crystal & space group & method & remark & top zone-centre optical mode [cm⁻¹] \\
\hline
CoCu$_{4}$Ni$_{3}$ & No. 115 & PET-OMat-S (machine-learned potential) & without LO-TO splitting & 275 \\